Zn3CdBi2P2N8 (P1, triclinic)
functional: DFT (r2SCAN)
computed band-gap energy: 1.47 eV

Ba2Sr2Ti2Te7Se (P1, triclinic), at 6 GPa
functional: r2SCANh
computed band-gap energy: 1.03 eV

Hf4GeC2S (P-6m2)
functional: hybrid DFT (HSE06)
computed band-gap energy: 0.00 eV

IrNiCuAl (F-43m, cubic)
functional: HSEsol
computed band-gap energy: 0.00 eV

HfZrMoAu (F-43m, cubic)
functional: DFT (PBEsol)
computed band-gap energy: 0.00 eV

Th2As2Se (P-3m1)
functional: hybrid DFT (HSE06)
computed band-gap energy: 0.56 eV

Ta2NbV3Mn6 (Cmmm, orthorhombic), +3% biaxial strain in the (010) plane
functional: HSE12
computed band-gap energy: 0.00 eV

SrAgPt2Sn (I-4m2, tetragonal)
functional: DFT (LDA)
computed band-gap energy: 0.00 eV

Sr3SbBr3 (Pm-3m, cubic), on the lattice of Sr3AsBr3
functional: BLYP
computed band-gap energy: 1.38 eV

Sn3Se4Te2 (P-3m1, trigonal), +0.8% uniaxial strain along [11-20]
functional: HSE06+D3(BJ)
computed band-gap energy: 0.00 eV

KNa2TlBr4 (P2/m)
functional: HSE03
computed band-gap energy: 4.13 eV

Ag5Sn (R32, rhombohedral), +3.6% biaxial strain in the (10-10) plane, other dimensions held
functional: HSE12s
computed band-gap energy: 0.00 eV

In2CdF4 (I4/mmm, tetragonal), +3.6% biaxial strain in the (001) plane
functional: hybrid DFT (HSE06)
computed band-gap energy: 1.43 eV

cadmium germanium nitride (R-3m, rhombohedral)
functional: hybrid DFT (HSE06)
remark: doubtful
computed band-gap energy: 0.35 eV

NaLiAu2F8 (C2/m, monoclinic)
functional: GW (G0W0@r2SCAN)
computed band-gap energy: 6.63 eV

Co3PdC (Pm-3m, cubic)
functional: hybrid DFT (HSE06)
computed band-gap energy: 0.00 eV